Calculated properties

Task: estimate the HSE12s result for tetragonal Y5BSe4 [I4/m].
Answer: DOS within ~0.4 eV of E_F 0.290 states/eV per atom

Q: What does r²SCAN+SOC give for Te-site S in tetragonal Sc5SbTe4 [I4/m] (substitution level 1/12)?
A: The DOS within ~0.4 eV of E_F is 0.618 states/eV per atom.

Q: What does r2SCAN meta-GGA give for Zr-site Hf in monoclinic InTi2ZrB [P2/m] (substitution level 1/6)?
A: The DOS within ~0.4 eV of E_F is 0.636 states/eV per atom.

Q: What does HSE06 hybrid DFT give for Bi substituting for Sc in ScZr3O [Pm-3m] (1 in 8)?
A: The DOS within ~0.4 eV of E_F is 0.654 states/eV per atom.

Task: estimate the HSE06 hybrid DFT result for a neutral vanadium vacancy in orthorhombic W2VSi6 [C222] (cell size N_atoms = 36).
Answer: DOS within ~0.4 eV of E_F 0.233 states/eV per atom

Task: estimate the HSE06 hybrid DFT result for hexagonal GaNb2N [P63/mmc].
Answer: DOS within ~0.4 eV of E_F 0.354 states/eV per atom

Task: estimate the HSE06 hybrid DFT result for In-site Cu in cubic InPd3 [Pm-3m] (Cu doping level: 25%).
Answer: DOS within ~0.4 eV of E_F 0.579 states/eV per atom

Task: estimate the HSE06 hybrid DFT result for a neutral Pd vacancy in rhombohedral CuNi2PdSc4 [R-3m] (cell size N_atoms = 32).
Answer: DOS within ~0.4 eV of E_F 0.540 states/eV per atom

Q: What does r²SCAN+SOC give for cubic GaRh7 [Fm-3m]?
A: The DOS within ~0.4 eV of E_F is 0.989 states/eV per atom.

Q: What does SG4 give for orthorhombic Ti2HfC [Cmmm]?
A: The DOS within ~0.4 eV of E_F is 0.861 states/eV per atom.

Task: estimate the HSE06 hybrid DFT result for substitutional Co in fcc iron (Co doping level: 3.7%).
Answer: DOS within ~0.4 eV of E_F 0.587 states/eV per atom, degree of spin polarisation around E_F -54.42 %, total spin moment per cell 82.71 μB and largest single-site spin moment (m_max) 3.228 μB

Q: What does HISS give for Ti-site vanadium in hexagonal Sn3TiSr [P63/mmc] (substitution level 1/6)?
A: The DOS within ~0.4 eV of E_F is 0.339 states/eV per atom.

Task: estimate the r2SCAN meta-GGA result for orthorhombic SnIn3Ag2Cu2Ni4 [Imm2].
Answer: DOS within ~0.4 eV of E_F 0.436 states/eV per atom and alloy formation enthalpy from the Amm2 parent compounds Ni2CuAgIn2 and Ni2CuAgSn2 -12.15 meV/atom

Task: estimate the GGA-PBEsol result for Al-site Ga (8-fold site) in orthorhombic Al9Ru2Y3 [Immm] (substitution level 1/18).
Answer: DOS within ~0.4 eV of E_F 0.410 states/eV per atom

Q: What does OFR2 give for Si-site Ga in A15 Nb3Si [Pm-3n] (substitution level 1/8)?
A: The DOS within ~0.4 eV of E_F is 1.069 states/eV per atom.

Task: estimate the r2SCAN meta-GGA result for tetragonal RuZr2Ge2 [P4/mbm].
Answer: DOS within ~0.4 eV of E_F 0.389 states/eV per atom